First-principles data

* Ag2Cd [Immm]: optB88-vdW mean density of states in a window of roughly ±0.2 eV centred on EF 0.293 states/eV per atom
* MoReS4 [Cc], 2D form, 1 layer: r2SCAN+D3(BJ) mean density of states in a window of roughly ±0.2 eV centred on EF 0.567 states/eV per atom